Task: estimate the DFT-HSE06 result for vanadium on the Si site in beta-carborundum (3C polytype, charge 0, spin 1/2, about D2d symmetry, nucleus: C with 4 Si at 1.89 Å, 3.61 Å from the atom with the most spin, mean of 8 alike).
Answer: isotropic ¹³C hyperfine coupling a 0.17 MHz, axial ¹³C hyperfine coupling b (A∥ = a + 2b) 0.47 MHz and net spin on the atom (in its Voronoi cell) 0.000 electrons

Q: What does DFT-HSE06 give for the (Mg_C + Sn_C) complex in cubic carbon [Fd3̄m, cubic] (charge -1, spin 1/2, about C1 symmetry, nucleus: C with 4 C at 1.47 to 1.57 Å, 2.38 Å from the atom with the most spin)?
A: The isotropic ¹³C hyperfine coupling a is 17.3 MHz, the axial ¹³C hyperfine coupling b (A∥ = a + 2b) is 1.33 MHz, the net spin on the atom (in its Voronoi cell) is 0.014 electrons, the net s spin on the atom (in its PAW sphere) is 0.002 electrons and the net p spin on the atom (in its PAW sphere) is 0.005 electrons.